| compound | space group | method | remark | energy of formation [eV per atom] |
|---|---|---|---|---|
| Pt5Pd3 | R-3m | LDA | doubtful: it includes the strain energy of another functional's geometry | -0.01 |
| Zr₃Ge₂Sn | #156 | mBEEF | doubtful: it includes the strain energy of another functional's geometry | 0.05 |
| La₂InCu | #225 | MACE-MPA-0 (machine-learned potential) | - | -0.28 |
| TiAuZn2 | P4/mmm | r2SCAN+SOC | - | -0.27 |
| RbIrSe₂ | #160 | LDA | doubtful: it includes the strain energy of another functional's geometry | -0.62 |
| Fe₅In | #164 | HSE06 | - | 0.05 |
| W₃As₄ | #139 | TM | - | 0.06 |
| Ba3SrN4Br2 | P1 | LDA | - | -1.67 |
| Ba3Zr2SnO9 | P-3m1 | r2SCAN | - | -3.24 |
| SOBr₂ | #11 | r2SCAN+D3(BJ) | - | -0.60 |
| Ti4CuC2Sb | P-6m2 | PET-OMat-S (machine-learned potential) | - | -0.57 |
| Ba₂MnTeO₆ | #225 | PBEsol | not the ground state | -2.08 |
| ZrTaSi | #139 | PET-MAD-S 1.6 (machine-learned potential) | - | -0.76 |
| ScNiAl₂ | #63 | LDA | - | -0.69 |
| Ta₅Al | #65 | LDA | doubtful: it includes the strain energy of another functional's geometry | -0.04 |
| La4ZrPb3O4 | I4mm | r2SCAN | - | -2.23 |
| Ag2Cu3 | R-3m | LDA | - | 0.24 |
| VRuFe4 | F-43m | AM05 | doubtful: it includes the strain energy of another functional's geometry | 0.08 |
| Cd₂HgSSe₂ | #156 | r2SCAN | - | -0.60 |
| AgAuGa₂Se₄ | #10 | r2SCAN | - | -0.45 |
| In₃Ga₂Al₂As₇ | #119 | TPSS | doubtful: it includes the strain energy of another functional's geometry | -0.30 |
| MgZn₂HgTe₄ | #6 | vdW-DF2 | doubtful: it includes the strain energy of another functional's geometry | -0.42 |
| Sn₃ZrSe₈ | #164 | r2SCAN+rVV10 | - | -0.73 |
| Ga₂S₂Te | #109 | PBEsol | - | -0.57 |
| VGeSb | #107 | HSE06 | - | -0.01 |
| HfTiCoNi | #38 | PBEsol | - | -0.40 |
| RbZnSb | #194 | LDA | - | -0.38 |
| Cd₃Zn₂S₅ | #160 | PET-OMat-S (machine-learned potential) | - | -0.69 |
| HfTa₃CN₃ | #156 | r2SCAN | - | -1.24 |
| chalcopyrite ZnSnN2 | I-42d | PET-OMat-S (machine-learned potential) | - | -0.02 |
| Ti₃W₂Si₂C₇ | #160 | SevenNet-l3i5 (machine-learned potential) | - | 0.03 |
| Zr₂VCr | #166 | HSE06 | doubtful | -0.05 |